PbBiMn2AlO8 [Cm] was studied in r2SCAN+U+rVV10, where its modulus of elasticity in shear equals 47 GPa and its elastic modulus equals 121 GPa.

Within r2SCAN+rVV10, MgAl2Te4 [R-3m] is found to have a modulus of elasticity in shear of 16 GPa and an elastic modulus of 41 GPa.